DFT results

hexagonal Nb₃VSe₈ [P6̄m2, no. 187] was studied in SCAN+rVV10 (remark: doubtful: a missing or small moment may come from starting with too little spin, or none), where its total magnetic moment per atom equals 0.08 μ_B/atom. monoclinic gadolinium titanate [C2/m, no. 12] was studied in EV93, where its total magnetic moment per atom equals 1.27 μ_B/atom. PtNi7 [P-6m2] was studied in HISS, where its total magnetic moment per atom equals 0.82 μ_B/atom. Within PBEsol+SOC, cubic Ca₂HfFeO₆ [Fm3̄m, no. 225] (constrained to the Ba₂HfFeO₆ lattice) is found to have a total magnetic moment per atom of 0.20 μ_B/atom. orthorhombic CoPtO₃ [Cmmm, no. 65] was studied in TPSS, where its total magnetic moment per atom equals 0.38 μ_B/atom. Within PBEsol+U, spinel nickel germanate (-1.5% uniaxial strain parallel to [110]) is found to have a total magnetic moment per atom of 0.57 μ_B/atom. monoclinic ZrV₂Te₄ [Cm, no. 8] was studied in r²SCAN, where its total magnetic moment per atom equals 0.00 μ_B/atom. monoclinic RbCaVI₂Cl₄ [C2, no. 5] (magnetic ordering: ferromagnetic) was studied in WC, where its total magnetic moment per atom equals 0.22 μ_B/atom.